| Crystal | Space group | Case | Functional | Remark | Result |
|---|---|---|---|---|---|
| added Ta atom in a-W2N | - | initial guess: largest voids, structure relaxed, mean across sites | PBEsol on r2SCAN geometries | not checked against measurements; a learned potential made the glass; the glass settled further at some sites | dissolution energy relative to bulk Ta -0.71 eV |
| SiO2 with an amorphous structure | - | one H2O molecule, at the minimum-energy site of one simulation cell, centre 1.93 Å from the closest atom of the guest-free glass, closest contact H···O = 1.65 Å | rev-vdW-DF2 on r2SCAN+rVV10 geometries | not checked against measurements; a learned potential made the glass | insertion energy (from the gas phase, negative when bound) -0.38 eV |
| interstitial Ba solute atom in hydrogen-containing amorphous silicon nitride (SiN:H, 20% H) | - | q = +2 e, Fermi level in mid-gap, arithmetic mean over the global-minimum sites of the cells | HSE06 on r2SCAN geometries | not checked against measurements; the glass is a bond-switching model; the guest binds to a flaw of the glass in some cells | dissolution energy with respect to a free Ba atom -3.45 eV |
| cobalt monoaluminide (CoAl) | Pm-3m, no. 221 | bound S–vacancy pair, with the vacancy on the Co site,, S with 8 Al and 6 Co neighbors, incl. vacancy formation, μ_S from H2S with H2 released, μ_Co from pure Co | r2SCAN | not checked against measurements; run without spin, though r2SCAN would give the crystal moments | E_sol (no ZPE) 3.61 eV; ZPE-corrected solution energy 3.51 eV |
| amorphous Si36N22C28H54 (SiCN:H, [H] = 39 at.%) | - | one NH3 molecule, at the minimum-energy site of one simulation cell, centre 2 Å from the closest atom of the guest-free glass, closest contact N···H = 1.91 Å | PBE0-D3(BJ) on r2SCAN+rVV10 geometries | not checked against measurements; the glass is a bond-switching model | insertion energy (from the gas phase, negative when bound) -0.61 eV |
| threefold-coordinated (sp²) amorphous BN | - | one Xe atom, at the minimum-energy site of one simulation cell, centre 3.09 Å from the closest atom of the guest-free glass, closest contact Xe···B = 3.20 Å | PBE0-D3(BJ) on r2SCAN+rVV10 geometries | not checked against measurements; the glass is a bond-switching model | insertion energy (from the gas phase, negative when bound) -0.14 eV |
| isolated Mo atom dissolved interstitially in an amorphous Si-rich SiN:H dielectric (H atomic fraction 13%) | - | q = +1 e, Fermi level in mid-gap, arithmetic mean over the global-minimum sites of the cells | HSE06 on r2SCAN geometries | not checked against measurements; the glass is a bond-switching model | dissolution energy with respect to a free Mo atom -2.91 eV |
| amorphous porous organosilicate (SiCOH) with a 2:3 molar ratio of methyl groups to silicon (Si27C18O45H54 structural model) | - | one HCl molecule, at the minimum-energy site of one simulation cell, centre 2.9 Å from the closest atom of the guest-free glass, closest contact H···O = 1.89 Å | r2SCAN on r2SCAN+rVV10 geometries | not checked against measurements; the glass is a bond-switching model | insertion energy (from the gas phase, negative when bound) -0.23 eV |
| HfC | Fm-3m | Cu on C's site | RPBE on r2SCAN geometries | not checked against measurements | E_sol(Cu), μ_Cu = E_bulk(Cu), μC = E(diamond) 3.31 eV |
| dinickel silicide (Ni2Si) | Pnma, no. 62 | interstitial O atom, energetically preferred site, O with 2 Si and 4 Ni neighbors, referenced to O2 gas | RPBE on rescaled r2SCAN geometries | not checked against measurements | E_sol (no ZPE) 0.45 eV; impurity solution energy after r2SCAN zero-point correction 0.47 eV |
| added Rh atom in a-Ni60Nb40 | - | initial guess: largest voids, structure relaxed, mean across sites | RPBE on r2SCAN geometries | not checked against measurements; a learned potential made the glass | dissolution energy relative to bulk Rh -0.21 eV |
| amorphous H12Si108 (a-Si:H, 10 at.% H) | - | one Ne atom, at the minimum-energy site of one simulation cell, centre 2.24 Å from the closest atom of the guest-free glass, closest contact Ne···H = 2.36 Å | r2SCAN+rVV10 | not checked against measurements; a learned potential made the glass | insertion energy (from the gas phase, negative when bound) -0.05 eV; ZPE correction to the solution energy 0.02 eV |
| molybdenum monophosphide (MoP) | P-6m2, no. 187 | bound H–vacancy pair, with the vacancy on the P site,, 3 Mo and 1 P around the H atom, energy to form the vacancy counted, H2 gas as the H source, removed P placed in a pure P reservoir | r2SCAN+rVV10 on rescaled r2SCAN geometries | not checked against measurements | E_sol (no ZPE) 2.96 eV; impurity solution energy after r2SCAN zero-point correction 2.95 eV |
| amorphous Si46N32C26H28 (SiCN:H, [H] = 21 at.%) | - | one NH3 molecule, min.-energy site, 1 cell, d(center–nearest atom) = 1.89 Å in pristine glass, min. contact d(H···H) = 1.30 Å | r2SCAN+rVV10 | not checked against measurements; the glass is a bond-switching model; bonds of the glass change; for the intact gas, which may also react with the glass | insertion energy (from the gas phase, negative when bound) -0.59 eV; ZPE correction to the solution energy 0.14 eV |
| added In atom in a-W2N | - | initial guess: largest voids, structure relaxed, mean across sites | PBEsol on r2SCAN geometries | not checked against measurements; a learned potential made the glass; the glass settled further at some sites | dissolution energy relative to bulk In 0.89 eV |
| interstitial Bi atom in amorphous hydrogenated silicon carbonitride, a-SiCN:H, containing 39 at.% H | - | q = +3 e, Fermi level in mid-gap, arithmetic mean over the global-minimum sites of the cells | r2SCAN | not checked against measurements; the glass is a bond-switching model; the glass settled further in some cells | dissolution energy relative to bulk Bi 7.00 eV; dissolution energy with respect to a free Bi atom 4.72 eV |